r2SCAN run on alpha-B (#166) finished: mean electron effective mass = 0.64 m_e; vs experimental value: B (β-rhombohedral, R-3m): electron mass = 4.5 m_e